reaction MoO2(CH3C(O)CHC(CH2)O)(acac)* → MoO2(acac)* + CH3C(O)CHC(CH2)O* on Mo(111), acac: acetylacetonate | r2SCAN+rVV10//rev-vdW-DF2 (remark: the same calculation in rev-vdW-DF2 missed its lab check) | activation barrier relative to the adsorbed reactant 0.62 eV
amorphous InGaZnO4 generated with a cooling rate of 3 K/ps, Ga atom (bonded to 5 O; 3.85 Å from the defect) at an O vacancy holding one H (charge -1; as H on metal; the missing O was bonded to 3 In; nearest metals In at 1.6 Å, In at 2.1 Å, In at 2.2 Å, Ga at 2.9 Å and Ga at 3.5 Å) | HSE06 on r2SCAN geometries (remark: such values missed their lab check; a learned potential made the glass; metals trap two of the electrons, and in HSE06 such forms are almost never as stable as charge +1) | ⁷¹Ga quadrupole coupling constant (C_Q) 5.5 MHz
monoclinic HfO2 (P21/c), C on O's site next to N on O's site, charge +2, spin 1/2, on the O site with 3 Hf at a mean 2.08 Å and the O site with 3 Hf at a mean 2.08 Å, about C1 symmetry, nucleus: N with 1 C at 1.24 Å and 3 Hf at 2.25 to 2.63 Å, part of the defect, 1.24 Å from the atom with the most spin | r2SCAN on HSE06 geometries (remark: in a test radical the isotropic part was over 25% off the all-electron value) | isotropic ¹⁴N hfcc 5.59 MHz | b(¹⁴N) in A∥ = a + 2b 10.3 MHz
reaction HCl* → Cl* + H* on Si-terminated CoSi2(111) precovered with 2.0 Co(Cp) per nm², slab area 1.49 × 10⁻¹⁴ cm² per cell | optB88-vdW//rev-vdW-DF2 (remark: the same calculation in rev-vdW-DF2 missed its lab check on clean surfaces' barriers; the barrier may be too low, as DFT didn't follow the whole path; any barrier to entering the layer is left out) | TS energy vs. gas-phase reactant -0.61 eV
OH/NH-terminated β-Si3N4(0001) (6.0 OH/nm², 6.0 NH/nm²), etch step (*N)2(*NH)Si(OH) + HF(g) + NH3(g) → (*N)(*NH)SiF(OH) + *NH + NH3(g) (HF breaking the Si-N back bond (to *N), with NH3 as the proton's relay), simulation box with 1.50 nm² in-plane area | r2SCAN+rVV10 (remark: the saddle covers only a later part of the step; the surface is metastable, as it has a lower form) | lower bound on the imaginary frequency of the transition state 250 cm⁻¹
Σ17 [1-10] symmetric tilt grain boundary on the (223) plane of rocksalt TaC | PBEsol (remark: not checked against measurements) | grain-boundary energy, γ_GB 2.299 J m⁻²
diamond cubic Si (Fd-3m), Ga on Si's site next to interstitial C, net spin 1 μB at charge 0 and 0 μB at charge -1, in a metastable form at charge 0 | HSE06 (remark: such energies were too low in their lab check) | vertical PL energy, conduction band electron captured by the defect at q = 0 0.36 eV | vertical photoionisation energy for electron release from charge state -1 0.57 eV | E_em for hole capture at q = -1 (vertical, if radiative) 0.57 eV | vertical absorption energy for exciting a valence band electron to the defect at charge 0 0.78 eV
LaNi4Si (Cmmm), at the r2SCAN equilibrium geometry, lattice constants ordered c < a < b | PBEsol + Boltzmann transport with a constant mean free path (remark: the same calculation in r2SCAN missed its lab check) | ordinary Hall coefficient for B ∥ a and ω_cτ ≪ 1 at 295 K (R_H < 0 for electrons) -0.910 ×10⁻¹⁰ m³/C | normal Hall coefficient at 295 K (low field along b, negative for n-type conduction) 0.642 ×10⁻¹⁰ m³/C | 295 K low-field ordinary Hall coefficient (B along c, electrons negative, holes positive) -2.46 ×10⁻¹⁰ m³/C | ordinary Hall coefficient R_0 in the weak-field limit at 295 K, averaged over directions (negative for electron-like carriers) -0.908 ×10⁻¹⁰ m³/C